First-principles data

When a recoiling Ga atom in GaP (gallium phosphide) (F-43m, cubic) (E$_{PKA}$ = 27.1 eV, one run, T = 0 K, 144 atoms, CN = 4 (P), initial velocity along [-1 0.15 0.55], 46° off the PKA→bonded neighbor vector, impact parameter b = 1.1 Å to P 4.4 Å ahead) is calculated with r2SCAN molecular dynamics, the ΔE$_{pot}$ at 58.31 fs (relative to the pristine crystal) is 13.09 eV, the ΔE$_{pot}$ at 85.65 fs (relative to the pristine crystal) is 17.47 eV, the ΔE$_{pot}$ at 130.96 fs (relative to the pristine crystal) is 18.41 eV, the ΔE$_{pot}$ at 196.35 fs (relative to the pristine crystal) is 19.09 eV, the ΔE$_{pot}$ at 293.5 fs (relative to the pristine crystal) is 17.58 eV and the ΔE$_{pot}$ at 436.8 fs (relative to the pristine crystal) is 17.58 eV.

We ran TASK on r2SCAN geometries on 3C-SiC:O (F-43m, [O] = 3.0×10²¹ cm⁻³, 6.25% of Si sites) (periodic impurities in the neutral charge state, lattice vectors from r2SCAN before doping, defect point group C$_{2v}$, SOC off) (remark: not checked against measurements) and found that its calculated first moment of the lowest majority-spin in-gap impurity band above the VBM is 0.11 eV, its calculated minimum energy of the lowest spin-majority impurity band in the band gap, measured from the valence band maximum is -0.14 eV, its calculated upper edge of the lowest majority-spin in-gap impurity band above the VBM is 0.32 eV, its electron filling of the lowest-lying majority-spin impurity band within the bandgap is 100 %, its O contribution to the lowest impurity band within the band gap, majority-spin channel is 15 % and its O-neighbor share of the lowest majority-spin in-gap impurity band is 42 %.

We ran harmonic transition-state theory on r2SCAN+rVV10//rev-vdW-DF2 on N$_2$H$_4$* → 2 NH$_2$* on NH-precovered Ir(211) (9.1 NH/nm²) (supercell area of 1.09 nm²) (remark: the same calculation in rev-vdW-DF2 missed its lab check on clean surfaces' barriers; the barrier may be too high, as the path starts above the reactants' lowest state; the saddle has no imaginary mode on a rigid slab; the layer rearranges into a higher form than its reference, and a lower one may exist; the barrier may be too low, as DFT didn't follow the whole path) and found that its log10 of the forward rate constant in s⁻¹ at 200 °C is 1.7, its log10 of the forward rate constant in s⁻¹ at 300 °C is 3.7 and its log10 of the forward rate constant in s⁻¹ at 400 °C is 5.0.

We ran harmonic transition-state theory on RPBE//rev-vdW-DF2 on the reaction H2* → 2 H* on Al/Rh-terminated RhAl(110) precovered with 15.8 Al per nm² (supercell area of 1.01 nm²) (remark: the surface itself rearranges) and found that its log10 of the forward rate constant in s⁻¹ at 200 °C is 0.1, its log10 of the forward rate constant in s⁻¹ at 300 °C is 1.7, its log10 of the forward rate constant in s⁻¹ at 400 °C is 2.8, its 300 °C reverse rate constant per site at unit coverages, log10(k/s⁻¹) is 3.1 and its log10 of the reactive uptake coefficient per gas-surface collision at T = 300 °C is -10.3.

When a substrate-free HfO$_2$ film with a thickness of 6 cation layers, cut parallel to the (111) plane of the polar Pca21 crystal (polar c axis, 1 OH⁻ and 1 H⁺ on the positive and negative faces respectively, doping 2 Gd_Hf and 1 O vacancy per 45 Å², dopants at the positive-face surface cation layer) is calculated with r2SCAN+rVV10 (remark: this method missed its lab check; includes a lasting rearrangement of the host; the doped film is only metastable with the dopants in the middle), the segregation energy (mid-film reference, negative values favorable) is -1.312 eV per Gd.

When interstitial C in beta-Ga2O3 (C2/m) (charge +4, no free-carrier scattering, 1e20 defects/cm³, averaged over directions) is calculated with HSE06 (partly with r2SCAN force constants) + T-matrix and Boltzmann transport (remark: the same calculation in r2SCAN missed its lab check on dopants that give free carriers; the defect's scattering is probably a little low; probably a little high, from the phonon mesh; rough, as a distortion around the defect is nearly unstable), the phonon thermal conductivity degradation (T = 300 K) is 47 % and the added lattice thermal resistivity Δ(1/κ$_L$) at 300 K is 54 m K/kW.

When Mn on Zn's site in MgZnSe2 (P-4m2) (an ordered alloy) is calculated with r2SCAN+rVV10, the Bader charge on Mn for defect charge state q = +1 is 1.17 e and the Bader charge on Mn for defect charge state q = 0 is 1.14 e.

We ran HSE on N substituting for O near the interface of Al$_2$O$_3$ on GaN(0001) (a-Al$_2$O$_3$/GaN(0001) Ga-face, interface 1, 4.7 Å into the a-Al$_2$O$_3$, site bonded to 3 Al) (remark: one site in one model; shallow levels aren't counted) and found that its lowest-energy charge state with the Fermi level at the GaN valence band edge is 1 e and its favored charge state under n-type-limit conditions, E$_F$ = E$_C$ of GaN is -1 e.